First-principles data

beta-Li3TaO4 [C2/c]
functional: r2SCAN
electron self-trapping energy: 1.01 eV
self-trapped electron level depth: 2.49 eV
Ta-site electron polaron level below the conduction band edge: 2.49 eV

monoclinic VLaO4
functional: r2SCAN
electron self-trapping energy: 0.88 eV
self-trapped electron level depth: 1.83 eV
V-site electron polaron level below the conduction band edge: 1.83 eV

lithium titanium oxide (Li4Ti5O12) [C2/c]
functional: r2SCAN
electron self-trapping energy: 0.35 eV
self-trapped electron level depth: 1.22 eV
Ti-site electron polaron level below the conduction band edge: 1.22 eV

barium yttrium bismuth oxide (Ba2YBiO6) [R-3]
functional: r2SCAN
electron self-trapping energy: 0.53 eV
self-trapped electron level depth: 1.45 eV

corundum-type Mg4Ta2O9 [P-3c1]
functional: r2SCAN
electron self-trapping energy: 0.65 eV
self-trapped electron level depth: 1.94 eV
Ta-site electron polaron level below the conduction band edge: 1.94 eV

KVO3·H2O [P21]
functional: r2SCAN
electron self-trapping energy: 0.81 eV
self-trapped electron level depth: 1.89 eV
electron polaron migration barrier: 0.18 eV

cesium scandium molybdenum oxide (CsScMo2O8) [P-3m1]
functional: r2SCAN
electron self-trapping energy: 0.51 eV
self-trapped electron level depth: 1.54 eV
Mo-site electron polaron level below the conduction band edge: 1.54 eV

rubidium molybdenum oxide (Rb2Mo2O7) [C2/c]
functional: r2SCAN
electron self-trapping energy: 0.72 eV
self-trapped electron level depth: 1.83 eV
Mo-site electron polaron level below the conduction band edge: 1.83 eV

sodium bismuth oxide (NaBiO2) [C2/c]
functional: r2SCAN+rVV10
remark: no self-trapped carrier was found
electron self-trapping energy: 0.00 eV

lithium calcium oxide (Li2Ca4O5) [P-3m1]
functional: r2SCAN
remark: no self-trapped carrier was found
electron self-trapping energy: 0.00 eV

bismuth magnesium vanadium oxide (BiMgVO5) [P21/c]
functional: r2SCAN
electron self-trapping energy: 0.78 eV
self-trapped electron level depth: 1.81 eV
V-site electron polaron level below the conduction band edge: 1.81 eV

Cs2NiF6 [Fm-3m]
functional: r2SCAN
electron self-trapping energy: 1.24 eV
self-trapped electron level depth: 2.55 eV